PtPd2Co (P4/mmm) | DFT-r2SCAN | unscreened Drude plasma energy: 6.64 eV | smallest principal value of unscreened ħω_p: 5.40 eV | lowest plasmon energy: 23.75 eV | −ε1/ε2 at 633 nm: 0.75 | solar absorptance at zero transmittance: 26 % | VLT (10 nm film): 20 %
NiBi3 (Im-3) | r²SCAN+rVV10 | spectral reflectance R(λ) at 450 nm: 57 % | spectral reflectance R(λ) at 550 nm: 62 % | spectral reflectance R(λ) at 633 nm: 63 % | spectral reflectance R(λ) at 650 nm: 64 %
V4KO8 (C2/m) | r²SCAN+U | VBM offset between the two spin channels: 2.07 eV | absolute difference between majority- and minority-spin CBM energies: 0.94 eV
VNi4Zn3 (P4/mmm) | DFT-r2SCAN | bulk modulus B0: 182 GPa
GaMg4Ba5 (P4/mmm) | DFT-r2SCAN | Ba 5d PDOS at EF (states/eV/Ba atom): 0.90 | Ga 4s PDOS at EF (states/eV/Ga atom): 0.029 | Ga 4p PDOS at EF (states/eV/Ga atom): 0.82
frohbergite (iron ditelluride) | r²SCAN shifted to the HSE06 gap | refractive index na at 589 nm: 5.01 | refractive index nb at 589 nm: 5.42 | refractive index for 589 nm light polarised parallel to the c-axis: 4.75
C12H16INO2S (P2_1) | r²SCAN+rVV10 | E(VB) − E(VB−1): 0.00 eV
AuPtSe4 (C2/m) | r²SCAN+rVV10 | Bader volume averaged over Pt sites: 18.0 Å³ | Bader volume averaged over Au sites: 20.0 Å³ | Bader volume averaged over Se sites: 21.4 Å³